Simulation summary

Formula; Symmetry; Case; Functional; Remark; Result; lab value
amorphous In2O3; -; "In atom (bonded to 5 O; 2.80 Å from the defect) at interstitial H (charge -1; as H on metal; nearest metals In at 1.9 Å, In at 2.0 Å, In at 2.8 Å, In at 2.8 Å and In at 3.1 Å)"; r²SCAN; "such values missed their lab check, which had only other elements; a learned potential made the glass; usually not the lowest form at this charge; includes a lasting rearrangement of the glass"; "¹¹⁵In nuclear quadrupole coupling constant (C_Q) 336 MHz; quadrupole asymmetry parameter η 0.60"; -
reactant complex of the gas-phase oxidative addition MoCp(CO)(NO) + CH3CH2I → Mo(C2H5)CpI(CO)(NO); -; 2S+1 = 1; ωB97X-D3(BJ) (ωB97X-V for some structures); -; S_rel (298 K, 1 bar, separated reactants as zero) -175.6 J/(mol K); -
Ca-Hf co-doped wurtzite AlN with 16.7% Ca and 16.7% Hf on the cation sites; -; (0001) monodomain film, in-plane biaxial strain -1%, a single quasi-random Al₃₂Ca₈Hf₈N₄₈ configuration; r²SCAN; the same calculation in r2SCAN+rVV10 missed its lab check; d33,eff of a clamped film along the film normal 5.83 pm/V; -
AlCl3 adsorbed on bare AlN(10-10); -; coverage 1.08 per nm², intact; r²SCAN+rVV10; at best metastable, as a reacted form is lower in r2SCAN+rVV10; "minimum Al_ads–Al_surf bond length 2.44 Å; min. d(Cl–Al), adsorbate Cl to surface Al 2.34 Å; min. d(Al–N), adsorbate Al to surface N 1.99 Å; largest change in Al-Cl bond length on adsorption 0.343 Å"; -
(100)-oriented β-ZrF₄ surface; -; reaction Zr* + F* + C2H6(g) → Zr(C2H5)* + HF(g) at a top Zr atom (originally bonded to 6 F), 1.54 nm^2 surface supercell; r²SCAN+rVV10; not checked against measurements; ΔE_uptake of the ligand 2.12 eV; -
reaction 13/2 [Al(N(CH3)2)3]2(g) + 12 Ti(CH3)Cl3(g) → Ti3Al(s) + 12 Al(N(CH3)2)2(CH3)(g) + 9 TiCl4(g) + 15/2 HN(CH3)2(g) + 15/2 CH3NCH2(g); -; -; ωB97M-V with measured sublimation enthalpies and rev-vdW-DF2's formation energy of the solid; this method missed its lab check; reaction enthalpy ΔH at T = 298 K 23.94 eV; -
ZB gallium arsenide; -; O at the As position (OAs); DD-RSH-CAM; "spin-orbit coupling matters here, and is left out; a charge may not be stable; this method missed its lab check"; "charge-state transition level (+/0) referenced to the VBM 0.94 eV; charge-state transition level (+/0) under the CBM 0.63 eV; charge-state transition level (0/−) referenced to the VBM 0.96 eV; charge-state transition level (0/−) under the CBM 0.61 eV"; GaAs (F-43m): defect level below the conduction band = 0.17 eV (for O, donor), defect level below the conduction band = 825 meV (for O, deep acceptor, O on As site (EL-0))
ordered Si₀.₅Ge₀.₅; #216; PKA on the Ge sublattice, primary knock-on atom with 4 bonds to Si, given 18.8 eV of kinetic energy along [0.17 -1 0.01], 48° from head-on with a bonded neighbor, aimed 1.6 Å wide of the Si atom 4.3 Å ahead, one 144-atom simulation at 0 K; PBEsol on r²SCAN geometries; not checked against measurements; trajectory maximum of E_pot − E_pot(perfect crystal) 12.86 eV; -
BN; F-43m; Sb on B's site, neutral, 1e20 defects/cm³, 300 K, relaxation-time approximation; HSE06 (partly with r²SCAN force constants) + T-matrix and Boltzmann transport; "the same calculation in r2SCAN missed its lab check; from a small supercell, whose images affect the defect strongly"; "phonon frequency at 50% cumulative lattice thermal conductivity 11 THz; MFP at the 50% point of the phonon thermal conductivity accumulation function 61 nm"; -
formation of 2 H* from surface-bound H₂ on the (111) facet of Ir with an adlayer of 3.1 acetylacetonate ligands per nm²; -; 1.61 nm² cell, acac: acetylacetonate; RPBE//rev-vdW-DF2; "the layer has a lower arrangement that the search missed; the search may have missed a lower arrangement of the layer; no saddle, as the path falls straight to the products"; E_max of the proposed path vs. gas-phase reactant 0.25 eV; -
HfZrO4; P21; interstitial Mg, an ordered alloy; HSE; -; "d_NN(Mg–O) at q = +2 1.89 Å; d_NN(Mg–O) at q = +1 1.90 Å; d_NN(Mg–O) at q = 0 1.88 Å"; -
adsorbate-free Ru(0001); -; "surface Ru atom (bonded to 9 Ru, and to B of the adsorbate; level with the adsorbate-free surface's top heavy atom) beside reacted BCl3 (split into BCl2 (on Ru) and Cl (on Ru)), surface concentration Γ = 0.99 nm⁻²"; r²SCAN+rVV10; other products may be lower; "min. Ru-Ru bond distance 2.61 Å; max. Ru-Ru bond distance 2.80 Å; Ru–B bond length to the adsorbate 2.07 Å"; -
yttrium–antimony neutral-atom pair in isolation; -; lowest-lying state found, measured from the free-atom dissociation limit; scalar-relativistic Hartree-Fock; not checked against measurements; "potential energy of interaction with the atoms 1.3 Å apart 81.03 eV; potential energy of interaction with the atoms 1.4 Å apart 56.43 eV; potential energy of interaction with the atoms 1.5 Å apart 39.49 eV; potential energy of interaction with the atoms 1.6 Å apart 27.87 eV; potential energy of interaction with the atoms 1.8 Å apart 13.63 eV; potential energy of interaction with the atoms 2 Å apart 6.210 eV"; -
gaseous SnMe3(CH2tBu); -; name: trimethyl(neopentyl)tin; ωB97X-D3(BJ); -; zero point energy (ZPE) 7.050 eV; -
amorphous indium gallium zinc oxide with an atomic ratio of In:Ga:Zn = 2:1:1; -; "In atom (neighbours O at 2.07, 2.08, 2.11, 2.16 and 2.24 Å; nearest metal Zn at 3.12 Å; 3.38 Å from the defect) at interstitial H (charge 0; as H on metal; nearest metals In at 1.9 Å, Ga at 2.5 Å, In at 3.0 Å, Zn at 3.2 Å and In at 3.3 Å)"; r²SCAN; "a learned potential made the glass; the structure isn't a minimum in HSE06; this method's Ga and In couplings were 30 to 70% too small in two measured radicals; the isotropic part lacks core polarization; this form is never the stable one in HSE06"; "a_iso(¹¹⁵In) -48.6 MHz; smallest-magnitude principal value of the ¹¹⁵In hyperfine tensor -48.2 MHz; principal ¹¹⁵In hyperfine coupling constant of intermediate magnitude -48.5 MHz; largest-magnitude principal value of the ¹¹⁵In hyperfine tensor -49.1 MHz"; -
zinc blende GaN with Ca on 4.17% of the cation sites and Zr on 4.17% of the cation sites; -; stress-free, one quasi-random Ga44Ca2Zr2N48 cell; HSE06 on r²SCAN+rVV10 geometries; this method missed its lab check; calculated band gap E_g (counting any defect levels) 2.55 eV; -
clean Si(001)-2×1; -; "reaction PH3(g) → PH2* + H* (dissociative adsorption; PH2 goes to the Si atom and H to the P atom) at the two atoms of one dimer (bare Si and bare P), 2.36 nm² cell"; transition-state theory on HSE06-D3(BJ)//r²SCAN+rVV10; "r2SCAN+rVV10 missed its lab check on barriers; a lower path may exist; its electronic state is in doubt"; "base-10 logarithm of the per-site rate (s⁻¹, per free site) of barrier crossing from the gas at 1 Torr and 400 °C 3.1; base-10 logarithm of the per-site rate (s⁻¹, per free site) of barrier crossing from the gas at 1 Torr and 600 °C 3.0; base-10 logarithm of the per-site rate (s⁻¹, per free site) of barrier crossing from the gas at 1 Torr and 800 °C 3.0; base-10 logarithm of the per-site rate (s⁻¹, per free site) of barrier crossing from the gas at 1 Torr and 1000 °C 3.0"; -
(321) twin boundary in θ-CuAl2; -; -; PBEsol + Landauer transport; "the same calculation in r2SCAN missed its lab check on pure metals' clean boundaries; may include another fault beside the boundary"; "RA 1.11 fΩ m²; mean reflection coefficient for electrons 51.8 %; Landauer–Büttiker conductance per unit area 0.4652 ×10¹⁵ S/m²"; -
Si(100)-(2×1):F with F–Si–Si–F dimers; -; "surface Si atom (bonded to F and 2 Si, and to N of the adsorbate; 1.4 Å below the adsorbate-free surface's top heavy atom) beside reacted pyridine (inserted into a surface Si-Si bond), surface concentration Γ = 0.85 nm⁻²"; r²SCAN on r²SCAN+rVV10 geometries; other products may be lower; "Si Bader charge (ground state) 1.56 e; Bader atomic charge q(Si) in the core-hole final state, hole charge counted 0.78 e"; -
niobium disilicide (NbSi₂); #180; H at an interstitial site (Hᵢ); RPBE; not checked against measurements; "ΔE_f relative to the most stable H site (Nb-rich limit set by E_f = 0 for a native defect) 0.00 eV; ΔE_f relative to the most stable H site (Si-rich limit set by E_f = 0 for a native defect) 0.32 eV; relative formation energy of H (most stable site = 0) at chemical potentials midway between the two limits 0.00 eV"; -
ZrO₂(1̄11) (monoclinic, clean surface); -; "Cl atom (bonded to Mo, and to Zr of the surface; one of 2 alike) of intact adsorbed MoO2Cl2, surface concentration Γ = 0.75 nm⁻²"; PBEsol ΔSCF on r²SCAN+rVV10 geometries; "its lab check passed, but had no case like this; at best metastable, as a reacted form is lower"; binding energy E_b of the chlorine 2p3/2 level with respect to the vacuum level of the surface without adsorbates (calibrated to one measured line) 203.66 eV; -
Lu-substituted polar orthorhombic Hf₀.₅Zr₀.₅O₂ with Lu on 12.5% of cation sites and 3.12% of the O sites vacant to compensate it; -; zero external stress, one Hf₁₄Zr₁₄Lu₄O₆₂ SQS supercell, one domain, index 1 for the long axis and 3 for the polar axis, pointing along P relative to fluorite; r²SCAN+rVV10; "not checked against measurements; functionals disagree widely"; "piezoelectric strain constant d33 -1.1 pm/V; effective piezoelectric coefficient d33,f of a clamped film along c -1.53 pm/V"; -
O⁻ formation from gas-phase AgO by electron attachment with loss of atomic Ag; -; -; B2GP-PLYP-D3(BJ)//ωB97X-D3(BJ); not checked against measurements; 0 K thermochemical limit for the reaction 0.47 eV; -
first intermediate in the cleavage of the Ge–O bond of the GeO₂ cluster model Ge(OH)F₂-OGe(OH)₃ by OH⁻ in water; -; "3 further explicit waters, etchant at 1 mol/L, associative path; at this point: adduct"; ωB97M-V/SMD//B3LYP-D4; -; "Wiberg bond index (WBI) for the Ge-O bond to the departing group 0.69; IAO net charge q(Ge) of the central atom 1.76 e; IAO charge on the leaving O -0.95 e"; -
gas-phase abstraction Ti(N(CH3)2)4 + H → Ti(CH3NCH2)(N(CH3)2)3 + H2; -; -; PBE0-D3(BJ)//ωB97X-D3(BJ); the same calculation in ωB97M-V missed its lab check on activation energies; H(TS) − H(separated reactants) at 298 K on the doublet (S = 1/2) surface -5.3 kJ/mol; -
gas-phase dissociation MoO2(Me-amd)⁺ → MoO2 + Me-amd⁺ (rearranged); -; Me-amd: N,N'-dimethylacetamidinato; ωB97M-V//ωB97X-D3(BJ); not checked against measurements; energy change on dissociation at 0 K 5.88 eV; -
reaction CHCC* → CH* + C2* on Mo/Si-terminated tetragonal MoSi2(110); -; -; rev-vdW-DF2; "this method missed its lab check; the saddle has no imaginary mode on a rigid slab; a much lower path may exist"; intrinsic activation energy of the surface step, from the adsorbed reactant 1.28 eV; -
amorphous In-Ga-Zn oxide (In:Ga:Zn = 4:2:3); -; "O atom (bonded to 1 Ga and 3 Zn; 3.21 Å from the defect) at interstitial H (charge -1; as H on metal; nearest metals In at 1.9 Å, Ga at 2.0 Å, Ga at 2.1 Å, Ga at 2.8 Å and Zn at 3.4 Å)"; r²SCAN; "such values missed their lab check; a learned potential made the glass; usually not the lowest form at this charge"; "C_Q(¹⁷O) 2.32 MHz; quadrupole asymmetry parameter η 0.88"; -
a-Hf₂Si₂O₅N₂; -; reaction Si-O + HF → Si-F + H-O of one molecule with one Si-O bond, at the bond with the most stable TS found; rev-vdW-DF2 on r²SCAN+rVV10 geometries; "barely checked against measurements; a learned potential made the glass; probably about 0.2 eV too low, to judge by coupled cluster on molecules; the search is unsure in glasses with a metal; the molecule may have easier ways to react; the attacked bond doesn't fully break; includes the molecule's move from another atom, where it may react more easily"; activation energy relative to the molecule's lowest-energy state next to the bond 0.08 eV; -
Si vacancy with added 3 H near the interface of HfO2/SiO2 on Si0.75Ge0.25(001) strained to Si; -; depth 3.1 Å in Si₀.₇₅Ge₀.₂₅ from interface 1, upper Si₀.₇₅Ge₀.₂₅(001)/SiO₂ interface; HSE; one site in one model; "net spin polarization N↑ − N↓ in charge state 0 1 Bohr magnetons; Hirshfeld spin moment of the Si atom carrying the most spin, charge state 0 0.51 Bohr magnetons"; -
clean NiSi(010) (Pnma setting, b the shortest axis); -; "O atom (in O3Ru; bonded to Ru, and to Si of the surface) of reacted RuO4 (split into O3Ru (on Ni and Si) and O (on Si)), surface concentration Γ = 0.89 nm⁻²"; RPBE ΔSCF on r²SCAN+rVV10 geometries; "its lab check passed, but had no case like this; the thin slab distorts; the surface is metastable, as it has a lower form; other products may be lower"; binding energy E_b of the oxygen 1s level with respect to the Fermi energy after calibration to one experimental line 529.18 eV; -
rs-Al₀.₈₃Sc₀.₁₇N with 16.7 cation% In; -; stress-free, Al₃₂Sc₈In₈N₄₈ SQS supercell, one configuration; r²SCAN; not checked against measurements; lattice constant a 4.251 Å; -